transition-state theory on RPBE with PBEsol's prefactor predicts that a single Ru adatom on Cu(100) with Ru in a quarter of its top layer (remark: not checked against measurements; the slab's magnetism may be an artefact; the added element's arrangement is assumed; the prefactor is assumed, and may be tenfold off) has a rate constant kex(25 °C) per path for exchange with a surface atom of 2.5e+06 s⁻¹, a rate constant kex(100 °C) per path for exchange with a surface atom of 4.6e+07 s⁻¹, a rate constant kex(250 °C) per path for exchange with a surface atom of 1.3e+09 s⁻¹ and a rate constant kex(400 °C) per path for exchange with a surface atom of 7.9e+09 s⁻¹.